Task: estimate the RPBE ΔSCF on r²SCAN+rVV10 geometries result for a surface O atom (bonded to 3 Mo, and to Al of the adsorbate; 0.1 Å above the adsorbate-free surface's top heavy atom) beside intact adsorbed AlMe3 on Mo(110) slab with a p(2×1) array of O adatoms in threefold-coordinated hollows (½ monolayer) (coverage 0.89 per nm²) (remark: its lab check passed, but had no case like this; at best metastable, as a reacted form is lower).
Answer: core-level O 1s binding energy (from the Fermi level, calibrated to one measured line) 530.81 eV

Task: estimate the vdW-DF2 result for MeCHO adsorbed on bare Co(0001) (coverage 1.19 per nm², intact).
Answer: shortest bond from adsorbate C to surface Co 2.05 Å